DFT results

Q: What does LDA give for Te substituting for S in Ag2CuSbS4 (I-42m) (1 in 16) (remark: doubtful: it includes the strain energy of another functional's geometry)?
A: The energy of substitution is 0.79 eV.

Task: estimate the rev-vdW-DF2 result for the point defect Hf_Ti in Ni2TiTe3 (P2_1/m) (1-in-4 replacement) (remark: doubtful: it includes the strain energy of another functional's geometry).
Answer: energy of substitution -0.26 eV

Q: What does PBEsol give for the point defect Pt_Au in Ga2Au3Ba (P6/mmm) (1-in-18 replacement)?
A: The energy of substitution is -0.50 eV.

Q: What does LDA give for the point defect Fe_Al (site 3 of 3) in Al3In3P5Sb (Pm) (1-in-6 replacement) (remark: doubtful: it includes the strain energy of another functional's geometry)?
A: The energy of substitution is 2.44 eV.

Task: estimate the HSE06 result for Hg substituting for Zn in RbZn2BO3Br2 (R32) (1 in 8).
Answer: energy of substitution 2.69 eV

Task: estimate the rSCAN result for Pd substituting for Al (site 1 of 2) in D022 VAl3 (I4/mmm) (1 in 27) (remark: doubtful: it includes the strain energy of another functional's geometry).
Answer: energy of substitution 0.40 eV

Task: estimate the r2SCAN+rVV10 result for the point defect Sb_Se (site 1 of 3) in HgCdSeTe (P3m1) (1-in-9 replacement).
Answer: energy of substitution 1.43 eV

Task: estimate the PBEsol result for the point defect Sb_Fe in Al3Fe2Si (Fd-3m) (1-in-8 replacement).
Answer: energy of substitution 3.96 eV